DFT results

Crystal; Symmetry; Case; Functional; Remark; Result
W; Im-3m; ordered substitutional alloy with Zn occupying 1/16 of the W sites, charge-neutral W15Zn cell with Pm-3m symmetry, uniaxial tensile loading along [100], all other stress components relaxed to zero; RPBE; "not checked against measurements; earlier instabilities weren't tested"; "tensile σ_ideal (first true-stress peak) 21.8 GPa; engineering strain corresponding to the ideal tensile strength 12.5 %; change in ideal tensile strength relative to the pure host -20.4 %"
cubic RuSi; Pm-3m; uniaxial tension along [100] superimposed on a constant hydrostatic pressure of 4 GPa, other stress components relaxed, stress and strain relative to the hydrostatic state; RPBE; "not checked against measurements; in r2SCAN an instability sets in before the peak"; "tensile σ_ideal (first true-stress peak) 26.6 GPa; engineering strain corresponding to the ideal tensile strength 10 %"
hexagonal SiC; P63mc; wurtzite-type, stretched along [2-1-10] with transverse and shear stresses relaxed to zero; PBEsol; the same calculation in r2SCAN missed its lab check; tensile σ_ideal (first true-stress peak) 58.1 GPa
Cu; Fm-3m; ordered substitutional alloy with Ca occupying 1/16 of the Cu sites, charge-neutral Cu15Ca supercell (Im-3m) under uniaxial tensile stress along [110]; r2SCAN; "not checked against measurements; earlier instabilities weren't tested"; "tensile σ_ideal (first true-stress peak) 3.12 GPa; engineering strain corresponding to the ideal tensile strength 6.1 %; change in ideal tensile strength relative to the pure host -42.7 %"
tetragonal MgF2; P42/mnm; rutile structure, uniaxial tensile stress along [100]; r2SCAN; this method missed its lab check; "tensile σ_ideal (first true-stress peak) 16.9 GPa; normalised ideal strength σid/E 0.216"
cubic CuZn; Pm-3m; under uniaxial tension along [111], all other stress components relaxed; PBEsol; "the same calculation in r2SCAN missed its lab check; in r2SCAN an instability sets in before the peak"; tensile σ_ideal (first true-stress peak) 16.0 GPa